DFT results

With r2SCAN+rVV10, we obtain for intermetallic TaW4Mo4 (I4/mmm, #139) a volume of 15.9 Å^3/atom.